Simulation summary

Crystal	Case	Theory	Remark	Result
the reaction HI* → H* + I* on Mo(110) precovered with 1.7 PhEt per nm²	1.75 nm² cell, PhEt: ethylbenzene	r2SCAN+rVV10//rev-vdW-DF2	not checked against measurements; the search may have missed a lower arrangement of the layer	reaction energy (each species adsorbed separately) -2.76 eV
the reaction NH3* → NH2* + H* on Al/Ni-terminated NiAl(110) precovered with 6.4 NH per nm²	0.94 nm² cell	RPBE//rev-vdW-DF2	not checked against measurements; the surface itself rearranges	reaction energy (each species adsorbed separately) 0.08 eV
elementary step SiH2Cl2(ads) → SiH2Cl(ads) + Cl(ads) on Ni-terminated δ-Ni2Si(100) (cell axes b < a < c) at Ni precoverage of 22.9 nm⁻²	slab cell with a surface area of 1.05 nm²	rev-vdW-DF2	not checked against measurements; an adsorbed state may be short-lived; it may split as it lands	reaction energy (each species adsorbed separately) -2.18 eV
hydroxylated rutile SnO2(110) with 4.7 terminal and 4.7 bridging OH groups per nm²	reaction O-H* + O-Sn(iPr)(NMe2)2* → (O)2Sn(iPr)(NMe2)* + HNMe2 (later ligand exchange; following O-H* + Sn(iPr)(NMe2)3 → O-Sn(iPr)(NMe2)2* + HNMe2; the grafted Sn is bonded to one O of the surface), in-plane supercell area 1.29 nm²	rev-vdW-DF2//r2SCAN+rVV10	not checked against measurements; sensitive to the slab's thickness	reaction energy (to the separated products) 0.20 eV; reaction energy (to the adsorbed products, before desorption) -0.60 eV; desorption energy of the gaseous product 0.80 eV
otherwise adsorbate-free Ge(001)-(2×1)	reaction SiH2CH3* → SiH(CH3)* + H* (decomposition of an adsorbed fragment; the group's H moves to a surface Ge atom that is bonded to its site, and its Si atom bonds to a surface Ge atom that is bonded to its site) at neighbouring atoms of two dimers in one row (Ge-SiH2CH3 and Ge-H), in-plane supercell area 2.56 nm²	rev-vdW-DF2//r2SCAN+rVV10	not checked against measurements; a state with two lone dangling bonds may have a lower, spin-polarized form; the reference surface relaxed to a lower form	reaction energy 0.47 eV
CHNH(ads) → CNH(ads) + H(ads) on Ti5Si3(0001) with mixed Si/Ti termination	-	r2SCAN+rVV10//rev-vdW-DF2	not checked against measurements; run without spin, with rev-vdW-DF2's change with spin added; the program warned about an electronic state; an adsorbed atom has sunk below the surface	reaction energy (each species adsorbed separately) -0.93 eV
N2O* → NO* + N* on Ru(0001) with 1.3 2,3-dimethylbutadiene molecules per nm² preadsorbed	1.59 nm² cell, dmbd: 2,3-dimethylbutadiene	rev-vdW-DF2	not checked against measurements	reaction energy (each species adsorbed separately) -2.22 eV
AlHF2(ads) → AlHF(ads) + F(ads) on RuAl(110) with mixed Al/Ru termination	-	r2SCAN+rVV10//rev-vdW-DF2	this method puts whole depositions too far uphill; the slab's lower magnetic state isn't used	reaction energy (each species adsorbed separately) 0.53 eV
reaction Mo(N(CH3)2)3(NH)* → Mo(N(CH3)2)2(NH)* + N(CH3)2* on Mo/N-terminated β-Mo2N(001)	-	optB88-vdW//rev-vdW-DF2	this method puts whole depositions too far uphill	reaction energy (each species adsorbed separately) 0.13 eV
hydroxylated monoclinic HfO2(-111), OH_t = 2.3 nm⁻² and OH_br = 2.3 nm⁻² (t = terminal, br = bridging)	etch step *Hf + *OH + HF(g) + HF(g) → *Hf-F + HF(g) + H2O(g) (HF turning OH into H2O, with a second HF as the proton's relay), 1.31 nm² slab cell	RPBE//r2SCAN+rVV10	not checked against measurements	reaction energy (from the separated reactants to the separated products) -0.42 eV; reaction energy (from the separated reactants to the separated products, at the best site found) -0.71 eV; reaction energy (from the separated reactants to the adsorbed products, before desorption) -1.51 eV
GeS2 (amorphous)	reaction Ge-S + NH3 → Ge-NH2 + H-S of one molecule with one Ge-S bond, site selected as typical, Ge–S distance 2.23 Å, first shell of 4 S for the attacked Ge and 2 Ge for the leaving S, Ge–S–Ge = 109°	r2SCAN on r2SCAN+rVV10 geometries	the same calculation in r2SCAN+rVV10 missed its lab check on reaction energies; a learned potential made the glass; other bonds change too	reaction energy (from the free gas and the empty glass, negative if favourable) 0.74 eV
β-Si3N4(0001) with 6.0 OH and 6.0 NH per nm²	etch step (*N)2Si(OH)2 + H2O(g) → (*N)Si(OH)3 + *NH (H2O breaking the Si-N back bond; once the site has reacted with 1 H2O; the site also has a dative bond to *NH2), 1.50 nm² cell	rev-vdW-DF2//r2SCAN+rVV10	not checked against measurements; other bonds change too; the surface is metastable, as it has a lower form	reaction energy (from the separated reactants to the product, at the best site found) -1.73 eV
the reaction H2* → 2 H* on Ir(211) precovered with 9.1 H per nm²	1.09 nm² cell	optB88-vdW//rev-vdW-DF2	not checked against measurements	reaction energy (each species adsorbed separately) -0.66 eV
pristine InAs(110) surface	etch step *InBr2 + Br2(g) → *InBr2-Br + Br (on 1 As), where Br is shared with In (Br2 splitting its Br-Br bond; once the site has reacted with 2 Br2), 1.57 nm² slab cell	rev-vdW-DF2//r2SCAN+rVV10	not checked against measurements	reaction energy (from the separated reactants to the product) -2.73 eV
(101) surface of α-cristobalite SiO2 with a single-silanol density of 4.9 nm⁻²	etch step (*O)SnF3 + H2O(g) → *OH + SnF3(OH)(g) (H2O breaking the last Sn-O back bond; once the site has reacted with 2 HF; Sn in place of the reacting Si atom; the site also has a dative bond to *OH), A_cell = 1.63 nm²	RPBE//r2SCAN+rVV10	not checked against measurements; other bonds change too	reaction energy (from the separated reactants to the separated products) 0.18 eV; reaction energy (from the separated reactants to the adsorbed products, before desorption) -0.48 eV
amorphous Ta2O5	reaction Ta-O + HCl → Ta-Cl + H-O of one molecule with one Ta-O bond, at one 2.01 Å bond picked for a low transition state, with the attacked Ta bonded to 5 O, and the leaving O to 3 Ta at angles of 100° and 141° to the bond	PBE0-D3(BJ) on r2SCAN+rVV10 geometries	the same calculation in r2SCAN+rVV10 missed its lab check on reaction energies; a learned potential made the glass; the search is unsure in glasses with a metal; the attacked bond doesn't fully break	reaction energy (from the free gas and the empty glass, negative if favourable) 0.15 eV
a-Si2N2O slab carrying 1.7 NH2, 3.4 OH and 3.4 NH per nm² of surface	etch step (*N)(*O)2Si(NH2) + HF(g) → (*N)(*O)SiF(NH2) + *OH (HF breaking the Si-O back bond, with a neighbouring group of the surface as the proton's relay), site: Si, initial bonds: O 1.63 Å, O 1.64 Å, N 1.71 Å, N 1.72 Å, bond broken: 1.63 Å, cell area: 1.18 nm²	HSE06-D3(BJ)//r2SCAN+rVV10	not checked against measurements; its edge-sharing tetrahedra may be unusually reactive; one patch of a glass that a learned potential made; one site of one small amorphous model; the surface is metastable, as it has a lower form	reaction energy (from the separated reactants to the product) -0.21 eV
otherwise hydrogen-covered germanium (001)-(2×1) surface	reaction Cl* + H* → HCl(g) (recombinative desorption) at facing atoms of two dimer rows (Ge-Cl and Sn-H), in-plane supercell area 2.56 nm²	HSE06-D3(BJ)//r2SCAN+rVV10	not checked against measurements	reaction energy (to the separated products) 2.11 eV; reaction energy (to the adsorbed products, before desorption) 1.85 eV; desorption energy of the gaseous product 0.25 eV
reaction Mo((CH3)3CN)2(N(CH3)2)2* → Mo((CH3)3CN)2(N(CH3)2)* + N(CH3)2* on Mo/Si-terminated tetragonal MoSi2(110)	-	rev-vdW-DF2	this method puts whole depositions too far uphill	reaction energy (each species adsorbed separately) -1.04 eV
hydroxylated α-Al2O3(0001) surface bearing 15.3 bridging OH per nm²	reaction O-H* + Ge(OMe)4 → O-Ge(OMe)3* + MeOH (first ligand exchange), A_cell = 1.37 nm²	rev-vdW-DF2//r2SCAN+rVV10	not checked against measurements	reaction energy (from the separated reactants to the separated products) -0.52 eV; reaction energy (from the separated reactants to the separated products, at the best site found) -0.77 eV; reaction energy (from the separated reactants to the adsorbed products, before desorption) -1.22 eV; desorption energy of the gaseous product 0.70 eV
amorphous SrTiO3	reaction Sr-O + NH3 → Sr-NH2 + H-O of one molecule with one Sr-O bond, at one 2.79 Å bond picked as typical, with the attacked Sr bonded to 8 O, and the leaving O to 3 Ti and 2 Sr at angles of 75°, 83°, 88° and 161° to the bond	rev-vdW-DF2 on r2SCAN+rVV10 geometries	the same calculation in r2SCAN+rVV10 missed its lab check on reaction energies; a learned potential made the glass; other bonds change too; the search is unsure in glasses with a metal; the attacked bond doesn't fully break	reaction energy (from the free gas and the empty glass, negative if favourable) 1.37 eV
CH2OH* → CH2* + OH* on Co/Si-terminated CoSi2(110)	-	optB88-vdW//rev-vdW-DF2	not checked against measurements	reaction energy (each species adsorbed separately) -1.45 eV
reaction Ti(C6H6)2* → Ti(cyclo[CCHCHCHCHCH])(C6H6)* + H* on N/Ti-terminated TiN(100)	-	rev-vdW-DF2	this method puts whole depositions too far uphill	reaction energy (each species adsorbed separately) 0.05 eV
MoO(OH)Br2(ads) → MoOBr2(ads) + OH(ads) on Mo5Si3(110) with Si termination	-	rev-vdW-DF2	this method puts whole depositions too far uphill	reaction energy (each species adsorbed separately) -0.23 eV
clean 2×2-reconstructed AlN(0001) with aluminum adatoms	reaction Si2H6(g) → SiH3* + SiH3* (dissociative adsorption; SiH3 goes to the Al adatom and SiH3 to the Al rest atom) at an adatom and the nearest rest atom (bare Al and bare Al), A_cell = 1.00 nm²	rev-vdW-DF2//r2SCAN+rVV10	not checked against measurements; one fragment hasn't reached its own site; other bonds change too; the product isn't quite the equation's	reaction energy (from the separated reactants to the product) -1.72 eV
otherwise uncovered (110) surface of GaSb	reaction AsH2* + H* → AsH* + H2(g) (elimination from an adsorbed fragment; the group's H leaves with the other site's H) at two bonded surface atoms (Ga-AsH2 and Sb-H), in-plane supercell area 1.58 nm²	RPBE//r2SCAN+rVV10	not checked against measurements	reaction energy (to the separated products, at the best site found) 0.03 eV
the reaction ZrCpCl3* + Al* → ZrCpCl2* + AlCl* on Al-terminated D023-ZrAl3(110)	-	optB88-vdW//rev-vdW-DF2	this method puts whole depositions too far uphill	reaction energy (each species adsorbed separately) -0.14 eV
ligand-loss step Al(dmap)(CH3)* → Al(CH3)* + dmap* on the Al-terminated (10-11) facet of Ni2Al3	dmap: 1-dimethylamino-2-propoxide	optB88-vdW//rev-vdW-DF2	this method puts whole depositions too far uphill	reaction energy (each species adsorbed separately) -0.17 eV
the reaction Pt(CH2CHCH)* → Pt* + CH2CHCH* on Pt(111)	-	r2SCAN+rVV10//rev-vdW-DF2	this method puts whole depositions too far uphill	reaction energy (each species adsorbed separately) 0.20 eV
reaction ZrCp2Cl2* + H* → ZrCp2Cl* + HCl* on Si-terminated ZrSi2(021) (axes c < a < b)	-	optB88-vdW//rev-vdW-DF2	this method puts whole depositions too far uphill	reaction energy (each species adsorbed separately) 1.71 eV
Si0.5Ge0.5(100)-2×1 with one H saturating the dangling bond of each dimer atom	etch step (*Si)SiH3 + *Ge-H → *Si-*Ge + SiH4(g) (SiH4 leaving, with a neighbour's H; once the site has reacted with 2 H2), Si center with initial d(Si–H) = 1.48, 1.49, 1.49 Å and d(Si–Si) = 2.35 Å, breaking the 2.35 Å bond, cell area 1.22 nm²	HSE06-D3(BJ)//r2SCAN+rVV10	r2SCAN+rVV10 missed its lab check on desorption; may include the relief of strain in an etched pit; one random arrangement of the alloy	reaction energy (to the separated products) 2.17 eV
GaN(10-10) facet whose top Ga atoms each carry one OH and whose top N atoms each carry one H	etch step *Ga + *NH + HF(g) + H2O(g) → *Ga-F + *NH-H + H2O(g) (HF splitting its H-F bond over Ga and NH, with H2O as the proton's relay), A_cell = 0.99 nm²	rev-vdW-DF2//r2SCAN+rVV10	not checked against measurements; other bonds change too	reaction energy (from the separated reactants to the separated products) -0.79 eV; reaction energy (from the separated reactants to the adsorbed products, before desorption) -1.43 eV; desorption energy of the gaseous product 0.64 eV